Calculated properties

| crystal | symmetry | case | functional | remark | result |
|---|---|---|---|---|---|
| gaseous In(HCOO)F2 | - | - | ωB97X-D3(BJ) | - | molecular dipole moment 3.14 D |
| MoBr3 adsorbed on tetragonal MoSi2(110) with mixed Mo/Si termination | - | - | optB88-vdW//rev-vdW-DF2 | the same calculation in rev-vdW-DF2 missed its lab check | ΔE_ads (negative for stable adsorption) -5.08 eV; formation energy referenced to solid Mo and gas-phase HBr and H2 -4.50 eV |
| amorphous In-Ga oxide (In:Ga = 1:5) | - | O atom (bonded to 1 In and 2 Ga at 1.86 to 2.14 Å), defect-free, quenched sample 2 | r2SCAN | such values missed their lab check; a learned potential made the glass; the sign means little, as η is near 1 | ¹⁷O quadrupole coupling C_Q (eQV_zz/h) 5.56 MHz; EFG asymmetry parameter η 0.91 |
| (101) face of alpha-cristobalite SiO2 carrying 4.9 hydroxyls per square nanometre as single silanols | - | C atom (in C8H11O2Si; bonded to 3 H and O; one of 2 alike) of the adsorbed product of the step O-H* + SiPh(OMe)3 → O-SiPh(OMe)2* + MeOH, coverage 0.61 × 10¹⁴ cm⁻² | r2SCAN ΔSCF on r2SCAN+rVV10 geometries | not checked against measurements; the product may have lower forms | core-level C 1s binding-energy shift (relative to C bonded to 3 H and O in gaseous SiPh(OMe)3) 0.02 eV; initial-state part of the C 1s shift (relative to C bonded to 3 H and O in gaseous SiPh(OMe)3) 0.70 eV; final-state (screening) part of the C 1s shift (relative to C bonded to 3 H and O in gaseous SiPh(OMe)3) -0.68 eV |
| Ta(NMe2)5 adsorbed on fluorinated monoclinic HfO2(-111), with 18.3 F per nm² | - | molecular adsorption, coverage 0.76 nm⁻² | ωB97M-V//r2SCAN+rVV10 | not checked against measurements; the surface is metastable, as it has a lower form; a bond of the surface opens | binding energy to the surface (negative if bound) -2.00 eV |
| antipolar orthorhombic (Pbca) ZrO2 with Al on 3.12% of the cation sites, Sc on 3.12% of the cation sites and compensating vacancies on 1.56% of the O sites | - | stress-free, one quasi-random Zr30AlScO63 cell | PBEsol | not checked against measurements | relative energy (polar Pca2_1 phase = 0) -6.6 meV per formula unit |
| gaseous BH2(vinyl) | - | name: vinylborane | ωB97X-D3(BJ) | - | B–H distance (center to ligand) 1.199 Å; B–C distance (center to ligand) 1.542 Å; minimum C-B-H angle 119 degrees; maximum C–B–H valence angle 122 degrees; H-B-H bond angle 119 degrees |
| isolated neutral Ni–W atom pair | - | different orbitals for different spins, lowest state found | scalar-relativistic r2SCAN | - | Nα − Nβ at R = 0.35 Å 2; Nα − Nβ at R = 0.4 Å 2; Nα − Nβ at R = 0.45 Å 2; Nα − Nβ at R = 0.5 Å 2; Nα − Nβ at R = 0.6 Å 4; Nα − Nβ at R = 0.7 Å 4 |
| gaseous GeMe3(CH2Ph)⁺ | - | doublet, cation of: (benzyl)trimethylgermane | ωB97X-D3(BJ) | - | shortest centre–ligand Ge–C bond distance 1.932 Å; maximum centre-to-ligand Ge–C distance 2.156 Å; θ_min(C–Ge–C) 99 degrees; largest C–Ge–C bond angle 115 degrees |
| alpha-alumina | R-3c | Al-site Si paired with an interstitial H atom, charge +1, spin 1/2, about C1 symmetry, nucleus: Al with 6 O at 1.87 to 2.00 Å and 1 H at 1.91 Å, 1.91 Å from the atom with the most spin | HSE06 | this charge is never the stable one; the isotropic part lacks core polarization | smallest-magnitude principal component of A(²⁷Al) -19.5 MHz; intermediate-magnitude principal component of A(²⁷Al) -30.1 MHz; aluminum-27 A-tensor principal value with the largest magnitude -30.2 MHz |
| CC(O)O on Ru(0001) | - | - | rev-vdW-DF2 | this method missed its lab check | ΔEf (vs. CH4(g), H2O(g), H2(g)) 2.92 eV |
| pristine W(100) | - | one impact of a neutral 8 eV He atom, normal impact, in-plane distance from the aim point 0.55 Å for outermost-layer W and 1.49 Å for W at depth 1.5 Å, sample at 0 K, depths referenced to the topmost host atom, negative outward | r2SCAN molecular dynamics | one trajectory, not a mean | projectile nearest-neighbour distance after 0.7 fs 3.52 Å; projectile nearest-neighbour distance after 4 fs 2.88 Å; projectile nearest-neighbour distance after 7.3 fs 2.24 Å; projectile nearest-neighbour distance after 10.7 fs 1.62 Å; projectile nearest-neighbour distance after 14.4 fs 1.26 Å; projectile nearest-neighbour distance after 16.5 fs 1.46 Å |